Computed values

| Crystal | Symmetry | Method | Result |
|---|---|---|---|
| AlGaN2 | I-42d, no. 122 | r2SCAN | density 4.75 g/cm³; energy above competing phases 14 meV/atom; cohesive energy 5.12 eV/atom |
| HfPd2 (112) surface | I4/mmm, no. 139 | r2SCAN | surface energy 1.81 J/m2 |